Simulation summary

compound  space group  case  method  remark  result  expt.
PtCu  R-3m  -  LDA  -  density of states within about 0.2 eV of the Fermi level 0.517 states/eV per atom; mean Fermi velocity 6.390 10⁵ m/s  -
gallium aluminum arsenide (GaAlAs2)  #156  point defect Ge_Al (site 2 of 3), with 8.33% germanium  HSEsol  doubtful  net spin moment of the cell 0.495 μB; largest spin moment on one atom 0.077 μB  -
HfSi4C5(100) surface  #82  3.5 Å slab  r2SCAN  -  mean distance to the nearest neighbour 1.762 Å; distance between the film's outermost nuclei 1.988 Å; shortest distance between two atoms 1.311 Å  -
Nb4CP3  #156  -  r2SCAN+D3(BJ)-ATM  -  density of states within about 0.4 eV of the Fermi level 0.460 states/eV per atom  -
magnesium cadmium zinc oxide (Mg2CdZnO4)  #123  -  MACE-MPA-0 (machine-learned potential)  -  energy of formation -1.96 eV/atom  -
intermetallic Ni3Ga2Sn2(001) surface  #12  14.7 Å slab  LDA  -  density of states within about 0.2 eV of the Fermi level 0.407 states/eV per atom  -
potassium tantalum oxide (KTaO3)  #148  -  rSCAN  -  mean electron mass 2.45 m_e  KTaO3 (Pm-3m): electron mass = 0.5 m_e (density-of-states, degenerate n-type, Schottky barrier tunnelling)
yttrium scandium aluminum nitride (YScAlN3)  #156  (11-20) slab, 8.0 Å slab  PBEsol  -  surface energy 2.29 J/m2  -
hafnium titanium nitride (HfTi3N4)  #123  point defect C_N (next to 6 Ti), with 6.25% carbon  r2SCAN  -  density of states within about 0.4 eV of the Fermi level 0.392 states/eV per atom  -
tin fluoride (SnF4)  #139  atomically thin sheet, 2 monolayers  HSE06@PBE  -  ionization energy 12.60 eV  -
hafnium zirconium carbide (HfZrC2)  #123  (110) slab, 9.4 Å slab  LDA  -  density of states within about 0.2 eV of the Fermi level 0.183 states/eV per atom  -
Pt2Ni6GeSi3  #6  point defect v_Pt[0] (next to 7 Ni, 1 Pt and 5 Si), calculated in a cell of 24 atoms  r2SCAN  doubtful: the average over energy may be far from the value at the Fermi level itself, and can even change the other way  density of states within about 0.4 eV of the Fermi level 0.368 states/eV per atom  -
chromium niobium oxide (CrNbO4)  #119  (100) slab, 3.9 Å slab  AM05  doubtful: it includes the strain energy of another functional's geometry  surface energy 0.62 J/m2  -
intermetallic NiPt  #12  -  PBE  -  net moment 0.53 μB/atom  NiPt (disordered, Fm-3m): saturation moment per atom = 0.25 μB (disordered, vibrating sample magnetometer)
Cd5S4Se(11-20) surface  #160  8.3 Å slab  Stillinger-Weber (force field)  -  surface energy 0.88 J/m2  -
hafnium tungsten oxide (HfWO4)  #7  point defect F_O (site 4 of 4), 1 in every 16 substituted  PBE  -  density of states within about 0.4 eV of the Fermi level 0.365 states/eV per atom  -
W3Se4S2  -  atomically thin sheet  rev-vdW-DF2  -  ionization energy 5.47 eV  -
hafnium vanadium titanium oxide (HfV2TiO8)  #47  -  PBEsol  -  volume 10.6 Å³/atom  -
intermetallic Mg2Hg  #62  point defect Pb_Hg, 1 in every 8 substituted  LDA  doubtful: it includes the strain energy of another functional's geometry  substitution energy 1.11 eV  -
intermetallic WMo(100) surface  #65  6.3 Å slab  vdW-DF-cx  doubtful: it includes the strain energy of another functional's geometry  surface energy 4.20 J/m2  -
Nb2CN  P-6m2  (11-20) surface, 7.4 Å film  optB88-vdW  doubtful: it includes the strain energy of another functional's geometry  surface energy 3.07 J/m2  -
pyrite-type SiP2  #205  point defect Sb_Si, 1 in every 8 substituted  SevenNet-l3i5 (machine-learned potential)  -  substitution energy 1.21 eV  -
iron tantalum selenide (FeTaSe4)  #8  atomically thin sheet, 2 monolayers  PBE+D3(BJ)  doubtful  density of states within about 0.2 eV of the Fermi level 0.292 states/eV per atom  -
HfSn3O8  P2/m  In substituting for Sn (site 2 of 2), 1 in 6  PBE  -  lattice constant a 4.867 Å; lattice constant b 3.245 Å; lattice constant c 9.758 Å; mean distance from the doped site to its 6 nearest neighbours 2.168 Å; change in volume per atom 1.552 %  -
iridium oxide (IrO2)  #136  (001) slab, 6.3 Å slab  PBEsol  -  mean distance to the nearest neighbour 1.898 Å; distance between the film's outermost nuclei 4.791 Å; shortest distance between two atoms 1.875 Å  -
TiTaGe2Si2  C2  (100) surface, 4.3 Å film  PBE  -  surface energy 1.30 J/m2  -
tantalum oxide (Ta2O5)  #65  (010) slab, 13.0 Å slab  r2SCAN  doubtful: it includes the strain energy of another functional's geometry  surface energy 0.79 J/m2  -
BiSbTe(11-20) surface  #156  4.4 Å slab  PBEsol  -  calculated band gap 0.00 eV  -
titanium niobium germanide (TiNbGe2)  #65  (010) slab, 4.7 Å slab  PW91  -  work function 3.78 eV  -
zirconium tin platinum sulfide (Zr2SnPtS8)  #12  atomically thin sheet, 2 monolayers  optB88-vdW  -  hole mass (harmonic mean over directions) 1.803 m_e  -
SiGe  #1  point defect P_Ge (site 6 of 6), 1 in every 24 substituted  PBE  doubtful  substitution energy 0.22 eV  -
intermetallic GdCo3Ni2  #191  -  PET-OMat-S (machine-learned potential)  -  elastic Debye temperature 352.3 K  -